First-principles data

Sc₂Se₃ [Fddd]; r²SCAN; elastic compliance S11 at 0 K: 13.9 1/TPa; elastic compliance S22 at 0 K: 10.5 1/TPa; elastic compliance S33 at 0 K: 10.7 1/TPa; elastic compliance S12 at 0 K: -2.84 1/TPa; elastic compliance S13 at 0 K: -3.69 1/TPa; elastic compliance S23 at 0 K: -1.11 1/TPa
delafossite CoO₂Pd [R3̄m]; r2SCAN+U; sum of the 0 K compliance matrix elements S11 and S12: 2.44 1/TPa; elastic compliance S13 at 0 K: -0.52 1/TPa; elastic compliance S33 at 0 K: 1.90 1/TPa